Calculated properties

[r2SCAN+U] Sr3Fe2O7 [I4/mmm]: occupation n_3d per Fe atom = 5.6, Fe 3d-band center vs. EF (occupied states) = -6.01 eV, occupation n_2p per O atom = 5.1, O 2p-band center vs. EF (occupied states) = -2.47 eV
[r²SCAN] LaIn5 [Immm, No. 71]: width of the hyperbolic region = 0.00 eV, mean imaginary part of the interband dielectric function from 800 to 2500 nm = 65
[r2SCAN+U shifted to the HSE06 gap] BaMn2(PO4)2 [C2, No. 5]: static refractive index n(0) = 1.62, clamped-ion dielectric permittivity ε(∞) = 2.63, refractive index at 589 nm = 1.64, optical anisotropy Δn in the long-wavelength limit = 0.007, Δn(589 nm) = 0.007, constringence = 61
[r²SCAN] RbTl(SO4)2 [R32]: ΔHf = -1.5 eV/atom
[r²SCAN] PdAg [I41/amd, No. 141]: mean imaginary part of the interband dielectric function from 800 to 2500 nm = 26
[r²SCAN] Ni2Pt3Au [P4/mmm, No. 123]: volume scaling exponent of the magnetic moment = 1.23, bulk modulus of elasticity = 214 GPa
[r²SCAN] La3Ir2Pd2Si4 [Immm, No. 71]: ΔHf = -1.1 eV/atom
[r²SCAN] NaLi3GeO4 [I41/a, No. 88]: calculated bandgap = 4.6 eV
[r²SCAN] TiNb2Sb [Ama2, No. 40]: orbital-resolved DOS at EF for Ti 3d (eV⁻¹ per Ti atom) = 1.67, orbital-resolved DOS at EF for Nb 4d (eV⁻¹ per Nb atom) = 1.22, orbital-resolved DOS at EF for Sb 5s (eV⁻¹ per Sb atom) = 0.023, orbital-resolved DOS at EF for Sb 5p (eV⁻¹ per Sb atom) = 0.14
[r²SCAN] ZrOSe [P4/nmm, No. 129]: ab-plane effective electron mass = 0.35 m_0, electron m* (∥ c) = 1.0 m_0
[r2SCAN+rVV10] CsGdCdSe3 [Cmcm, No. 63]: electron m* (∥ c) = 20 m_0, electron effective mass along the a axis = 32 m_0
[r²SCAN] Ni2RhIr [I-4m2]: resistivity–mean free path product along the worst axis = 12.5 ×10⁻¹⁶ Ω m²
[r²SCAN] CaNi2Ge [P63/mmc, No. 194]: average partial charge on calcium by Bader partitioning = 1.40 e, average partial charge on nickel by Bader partitioning = -0.49 e, average partial charge on germanium by Bader partitioning = -0.41 e
[r2SCAN+rVV10] EuSnI4 [P2/m, No. 10]: zz component of the Eu electric-field-gradient tensor in its principal axis system = -1.21 ×10²¹ V/m², Eu quadrupolar asymmetry parameter ηQ = 0.87, absolute value of the nuclear quadrupole coupling constant of europium = 26.5 MHz, highest-frequency Eu NQR line = 7.16 MHz, zz component of the Sn electric-field-gradient tensor in its principal axis system = 0.62 ×10²¹ V/m², Sn quadrupolar asymmetry parameter ηQ = 0.83
[r2SCAN+rVV10] Ag2CuI3 [Cmc21, No. 36]: E above hull = 25 meV/atom, atomisation energy per atom = 2.69 eV/atom, calculated density = 5.76 g/cm³, SOC-corrected formation energy = -0.204 eV/atom
[HSE] YCu4Au3O12 [Im-3, No. 204]: calculated bandgap = 1.9 eV
[r²SCAN] Y3Pd4Ga2 [C2/m, No. 12]: absorptive part of the interband relative permittivity at 3 eV = 9.2, absorptive part of the interband relative permittivity at 5 eV = 6.2
[r2SCAN+rVV10] BiInAl2Se6 [C2/c, No. 15]: average partial charge on bismuth by Bader partitioning = 1.21 e, average partial charge on indium by Bader partitioning = 1.28 e, average partial charge on aluminum by Bader partitioning = 2.23 e, average partial charge on selenium by Bader partitioning = -1.16 e
[r²SCAN] HfZrTiNi4As4 [Pm]: electronic density of states N(EF) with SO coupling = 0.23 per eV per atom
[r²SCAN] Mg8In2Sn [C2/m, No. 12]: zz component of the In electric-field-gradient tensor in its principal axis system = 4.86 ×10²¹ V/m², In quadrupolar asymmetry parameter ηQ = 0.46, absolute value of the nuclear quadrupole coupling constant of indium = 90.8 MHz, highest-frequency In NQR line = 14.9 MHz, zz component of the Sn electric-field-gradient tensor in its principal axis system = -3.63 ×10²¹ V/m², Sn quadrupolar asymmetry parameter ηQ = 0.62
[r²SCAN] Li2PbHgF8 [C2/m, No. 12]: nearest-neighbour Li–F distance = 1.93 Å, nearest-neighbour Pb–F distance = 2.03 Å, nearest-neighbour Hg–F distance = 2.09 Å
[HSE] C8H7CoNO5 [P-1, No. 2]: calculated Eg^dir = 3.59 eV
[r²SCAN] ScTa2Ru3 [P4/mmm, No. 123]: calculated electronic band gap Eg with SOC included = 0.00 eV
[r²SCAN] Nb4Ir5Al [P4/mmm, No. 123]: electronic density of states N(EF) with SO coupling = 0.65 per eV per atom, E_coh with spin-orbit coupling = 6.78 eV/atom
[r²SCAN] Ba3GaGe3 [Imm2, No. 44]: resistivity–mean free path product along the worst axis = 296 ×10⁻¹⁶ Ω m²
[r²SCAN] Zr8Pd3Ag [P4/mmm]: occupation n_4d per Zr atom = 3.0, Zr 4d-band center vs. EF (occupied states) = -1.66 eV, occupation n_4d per Pd atom = 9.2, Pd 4d-band center vs. EF (occupied states) = -3.83 eV, occupation n_4d per Ag atom = 9.7, Ag 4d-band center vs. EF (occupied states) = -5.35 eV
[r²SCAN] MgPt [P4/mmm]: DOS at EF = 0.28 per eV per atom
[r²SCAN] Mg5PdPt4 [P4/mmm, No. 123]: DOS at EF = 0.19 per eV per atom
[r²SCAN] MoPt2-type VPt2: K0 = 240 GPa
[r²SCAN] Y6MgPd2 [Immm, No. 71]: volume = 27 Å³ per atom
[r2SCAN shifted to the HSE06 gap] PdInTaO6 [P42nm, No. 102]: static refractive index n(0) = 2.49, clamped-ion dielectric permittivity ε(∞) = 6.18, refractive index at 589 nm = 2.67, optical anisotropy Δn in the long-wavelength limit = 0.161, Δn(589 nm) = 0.174, direct optical absorption onset E_onset at 1 μm⁻¹ = 2.77 eV
[r2SCAN+U] Li2Fe2SiO6 [C222, No. 21]: energy separation to the next valence band of the same spin = 0.07 eV